DFT results

Calculations on NaLi2Rh3S6 (R-3, no. 148) with PBEsol yield a cell volume per atom of 16 Å³ per atom.
Calculations on Ni3Cu2Co2 (C2/m, no. 12) with PBEsol yield a cell volume per atom of 11 Å³ per atom.
With optB88-vdW, we obtain for Ru3Si2B2 (Cmmm, no. 65) a cell volume per atom of 11 Å³ per atom.
With HSE06, we obtain for Ta6AlGaP (P-6) a cell volume per atom of 17 Å³ per atom.
With HSE06, we obtain for Pb4Cd2Se3Te3 (Cm) (at 3 GPa) a cell volume per atom of 28 Å³ per atom.
With PBEsol, we obtain for Fe3In2 (R-3m) a cell volume per atom of 15 Å³ per atom.
Calculations on CsCaSbCl6 (P312, no. 149) with PBEsol yield a cell volume per atom of 35 Å³ per atom.
With Stillinger-Weber (force field), we obtain for CdHg3Zn4Se8 (P3m1, no. 156) (-0.8% biaxial strain in the (10-10) plane) a cell volume per atom of 25 Å³ per atom.